DFT results

Formula & Symmetry & Theory & Result \\
\hline
α-titanium nitride bromide & - & r2SCAN & minimum energy separation to the next conduction band for states near the CBM 1.27 eV; minimum VB1–VB2 splitting over states near the VBM 0.15 eV; mean in-plane m$_{e}$* (r²SCAN) 0.28 m₀ \\
Br$_{6}$OV$_{3}$ & C2/m, monoclinic & r²SCAN+rVV10 & minimum energy separation to the next conduction band for states near the CBM 0.00 eV; minimum VB1–VB2 splitting over states near the VBM 0.04 eV \\
Ca2SnAsBr5 & P3m1, No. 156 & r²SCAN+rVV10 & minimum energy separation to the next conduction band for states near the CBM 2.40 eV; minimum VB1–VB2 splitting over states near the VBM 0.00 eV; average in-plane electron effective mass 0.11 m₀ \\
Ba$_{2}$O$_{6}$PaY & Fm-3m, cubic & r2SCAN & minimum energy separation to the next conduction band for states near the CBM 0.53 eV; minimum VB1–VB2 splitting over states near the VBM 0.00 eV \\
BrI$_{3}$Mn$_{2}$ & P3m1, trigonal & r²SCAN+rVV10 & minimum energy separation to the next conduction band for states near the CBM 0.66 eV; minimum VB1–VB2 splitting over states near the VBM 0.00 eV \\